monoclinic Ni2AgK3F9 (No. 12) by r2SCAN+U -> electron mass (along b) 0.94 m_e, electron mass (normal to the ab plane) 1.3 m_e, electron mass (along a) 9.9 m_e
monoclinic CuCsGeF6 (No. 5) by r²SCAN -> electron mass (at 8° from the normal to the bc plane) 0.59 m_e, electron mass (along b) 0.73 m_e, electron mass (at 8° from c) 0.82 m_e
triclinic C26H18Br2N2Ni (No. 2) by r2SCAN+rVV10 -> electron mass (along a) 4.2 m_e
Ti4V2O9 (Cc) by r2SCAN+U -> electron mass (at 2° from the normal to the bc plane) 9.0 m_e, electron mass (at 2° from c) 14 m_e, electron mass (along b) 14 m_e
monoclinic ordered AlSI0.5Cl0.5 (No. 8) by r2SCAN+rVV10 -> electron mass (along b) 0.21 m_e, electron mass (at 2° from c) 1.7 m_e, electron mass (at 2° from the normal to the bc plane) 18 m_e
K2NiPd3F12 (P1) by r2SCAN+U -> electron mass (at 17° from [10−1]) 2.8 m_e, electron mass (at 17° from a) 7.2 m_e, electron mass (at 13° from the normal to the ac plane) 9.7 m_e
NaNdS2 (R-3m) by r²SCAN -> electron mass (in the ab plane) 0.50 m_e, electron mass (along c) 0.68 m_e
triclinic Ca2SrSi3O9 (No. 2) by r²SCAN -> electron mass (at 2° from [110]) 0.45 m_e, electron mass (at 20° from [1−10]) 0.48 m_e, electron mass (at 20° from the normal to the ab plane) 0.49 m_e